First-principles data

Within PBEsol, a Zr$_{Sc}$ center in Sc-Mo-Ga compound Sc$_2$MoGa$_5$ [#107] (1/8 substitution) is found to have a substitution energy E$_{sub}$ of 0.2 eV.

Within r2SCAN+SOC, Si substituting for C (site 2 of 2) in TiNbC [R3m] (1 in 8) is found to have a substitution energy E$_{sub}$ of 3.1 eV.

A Zn$_{Ru}$ center (site 2 of 2) in 9R-barium ruthenate [#166] (1/6 substitution) was studied in PBEsol, where its substitution energy E$_{sub}$ equals 0.0 eV.

A Sc$_{Ca}$ center in strontium calcium antimonide Sr$_3$Ca$_2$Sb$_3$ [#193] (1/8 substitution) was studied in MS0 (remark: doubtful: it includes the strain energy of another functional's geometry), where its substitution energy E$_{sub}$ equals 1.1 eV.

A Cl$_{Se}$ center (site 1 of 2) in magnesium scandium selenide MgScSe$_2$ [#160] (1/14 substitution) was studied in HSE06 (remark: doubtful: the cells may differ in a second way, such as a distortion that only some of them made, so their differences needn't come from the stated change), where its substitution energy E$_{sub}$ equals 0.6 eV.

An Al$_{Si}$ center (next to 3 Mo, 5 Si and 2 W) in W$_3$MoGe$_2$Si$_6$ [#12] (1/18 substitution) was studied in PBEsol, where its substitution energy E$_{sub}$ equals 0.2 eV.

Within BEEF-vdW, a S$_{O}$ center in Hf$_2$Zr$_2$C$_3$O [#166] (1/4 substitution) (remark: doubtful: it includes the strain energy of another functional's geometry) is found to have a substitution energy E$_{sub}$ of 3.0 eV.

A Lu$_{Pt}$ center (site 2 of 3) in Pt-Al compound Pt$_3$Al [#127] (1/24 substitution) was studied in r2SCAN, where its substitution energy E$_{sub}$ equals -1.9 eV.

Within r2SCAN, a N$_{O}$ center in SrHOBr [#12] (1/8 substitution) is found to have a substitution energy E$_{sub}$ of 5.2 eV.

Within r2SCAN, a Pt$_{Rh}$ center in Rh-Co compound Rh$_3$Co [#194] (1/18 substitution) (remark: doubtful: two programs disagree under PBEsol) is found to have a substitution energy E$_{sub}$ of -0.2 eV.

Within TM, a N$_{O}$ center (site 6 of 7) in K$_3$Na$_3$Nb$_8$P$_5$O$_{35}$ [#155] (1/35 substitution) (remark: doubtful: it includes the strain energy of another functional's geometry) is found to have a substitution energy E$_{sub}$ of 2.9 eV.

Within HSE06, Ba substituting for Rb (site 3 of 3) in Rb3KZn2Ge2 [Pm] (1 in 12) (remark: doubtful: it includes the strain energy of another functional's geometry) is found to have a substitution energy E$_{sub}$ of -0.3 eV.